Task: estimate the PBEsol+D3(BJ) result for a neutral antimony vacancy defect (site 1 of 4) in Ga5AlSb6 (Pmm2, No. 25) (24-atom cell, from the pure elements) (remark: doubtful: it includes the strain energy of another functional's geometry).
Answer: defect formation enthalpy ΔHf 3.1 eV

Q: What does hybrid DFT (HSE06) give for a neutral phosphorus vacancy defect (site 2 of 6) in In3GaAl2P6 (Pm, No. 6) (24-atom cell, from the pure elements) (remark: doubtful: it includes the strain energy of another functional's geometry)?
A: The defect formation enthalpy ΔHf is 3.2 eV.

Task: estimate the PET-OMat-S (machine-learned potential) result for a neutral selenium vacancy defect (site 2 of 8) in ordered Mg0.5Zn0.5Se (Cm, No. 8) (32-atom cell, from the pure elements).
Answer: defect formation enthalpy ΔHf 3.6 eV

Q: What does DFT (PBEsol) give for a neutral tellurium vacancy defect (site 7 of 7) in Pb4Cd2SnTe7 (Cm, No. 8) (42-atom cell, from the pure elements)?
A: The defect formation enthalpy ΔHf is 2.0 eV.

Q: What does DFT (PBEsol) give for neutral vanadium on the magnesium site in Mg3VO4 (Pm-3m, No. 221) (32-atom cell, from the pure elements)?
A: The defect formation enthalpy ΔHf is 2.3 eV.

Q: What does DFT (PBEsol) give for a neutral uranium vacancy defect in UBiTe (P4/nmm, No. 129) (24-atom cell, from the pure elements)?
A: The defect formation enthalpy ΔHf is 0.6 eV.

Task: estimate the DFT (PBEsol) result for a neutral radium vacancy defect in RaMnN3 (Cmcm, No. 63) (30-atom cell, from the pure elements).
Answer: defect formation enthalpy ΔHf 3.4 eV

Q: What does DFT (PBEsol) give for a neutral native platinum interstitial in HfPtSi (P21/m, No. 11) (36-atom cell, from the pure elements)?
A: The defect formation enthalpy ΔHf is 3.9 eV.